First-principles data

Compound, Case, Theory, Remark, Barrier to pass through the sheet from its deepest physisorption well [eV]
"one NH3 molecule on a free-standing h-BN monolayer with a pore of four hexagons fused like pyrene (16 atoms removed), each of the 10 pore-edge atoms saturated by one H", "the relaxed defect's two sides differ, and one is called the upper", HSE06-D3(BJ) on r2SCAN+rVV10 geometries, "r2SCAN+rVV10 missed its lab check on the few such cases measured; partly strain, at r2SCAN+rVV10's lattice constant", 0.023